Computed values

## IrFe$_6$Ru$_2$ intermetallic [Immm]
PET-OMat-S (machine-learned potential) results
transverse speed of sound in a polycrystal: 3.140 km/s
elastic Debye temperature: 454.6 K

## Y$_2$Cu$_3$AlGa intermetallic [Cm]
r²SCAN results
transverse speed of sound in a polycrystal: 2.587 km/s
elastic Debye temperature: 328.2 K

## Mg$_2$Zn$_5$Hg$_3$S$_6$Se$_4$ [C2]
PET-OMat-S (machine-learned potential) results
transverse speed of sound in a polycrystal: 2.057 km/s
elastic Debye temperature: 237.9 K

## lanthanum yttrium bismuth antimonide (La$_4$Y$_4$BiSb$_3$) [I4mm]
r²SCAN results
transverse speed of sound in a polycrystal: 2.311 km/s
elastic Debye temperature: 241.3 K

## Ti$_2$NiPd$_5$ intermetallic [I4/mmm]
EAM (force field) results
transverse speed of sound in a polycrystal: 2.013 km/s
elastic Debye temperature: 272.4 K

## Co$_3$PtPd intermetallic [R3m]
r²SCAN results
transverse speed of sound in a polycrystal: 2.720 km/s
elastic Debye temperature: 387.5 K

## Ti$_6$VCrMn$_8$ intermetallic [I4/mmm]
GGA-PBEsol results
transverse speed of sound in a polycrystal: 3.559 km/s
elastic Debye temperature: 514.6 K

## Fe$_3$CoNi$_{12}$ intermetallic [Amm2]
EAM (force field) results
transverse speed of sound in a polycrystal: 2.886 km/s
elastic Debye temperature: 431.4 K

## Y3Sc3RhPbSi [P-6]
PET-OMAD-S (machine-learned potential) results
transverse speed of sound in a polycrystal: 2.494 km/s
elastic Debye temperature: 290.1 K

## LaScAs2Te2 [Pmn21]
MACE-MPA-0 (machine-learned potential) results
transverse speed of sound in a polycrystal: 2.179 km/s
elastic Debye temperature: 244.2 K

## Zr3Te2Se [R32]
GGA-PBEsol results
transverse speed of sound in a polycrystal: 2.957 km/s
elastic Debye temperature: 348.4 K

## FeCo$_4$PdPt$_5$Cu [Pm]
EAM (force field) results
transverse speed of sound in a polycrystal: 2.005 km/s
elastic Debye temperature: 287.0 K

## Y$_4$Ag$_4$SeS$_3$Te$_4$ [Cm]
MACE-MPA-0 (machine-learned potential) results
transverse speed of sound in a polycrystal: 1.741 km/s
elastic Debye temperature: 195.4 K

## Li$_4$CuNCl$_2$ [Immm]
LDA results
transverse speed of sound in a polycrystal: 3.171 km/s
elastic Debye temperature: 429.1 K

## CaMnRuSi2 [I-4m2]
GGA-PBEsol results
transverse speed of sound in a polycrystal: 3.533 km/s
elastic Debye temperature: 463.1 K

## Hg$_8$S$_6$TeSe [Cm]
Stillinger-Weber (force field) results
transverse speed of sound in a polycrystal: 1.662 km/s
elastic Debye temperature: 186.6 K